First-principles data

PBE+D3(BJ) gives Nb$_{2}$S$_{3}$Se (P3m1) a volume of 19.3 Å³ per atom.
DFT (PBE) gives Ti$_{2}$CaSrO$_{6}$ (Fm-3m) a volume of 12.0 Å³ per atom.
PET-MAD-S 1.6 (machine-learned potential) predicts that GaScAl2O6 (R3) (-1% biaxial strain in the (0001) plane) has a volume of 9.3 Å³ per atom.
DFT (PBEsol) gives InAlSb2 (I-42d) (+1% biaxial strain in the (001) plane) a volume of 32.1 Å³ per atom.